Formula	Space group	Functional	Remark	Mixing energy relative to Sc3B5As8 and Sc3B5P8 in the Pm structure [meV atom⁻¹]
Sc3B5As4P4	Pm	GGA-PBEsol	doubtful: the cell and its end members may not have kept one structure	-11.87